{"formula": "triclinic La4Ga3FeO12", "sg": "P-1, triclinic", "xc": "DFT (r2SCAN)", "remark": "doubtful: two programs disagree under PBEsol", "calculated band-gap energy [eV]": 1.42}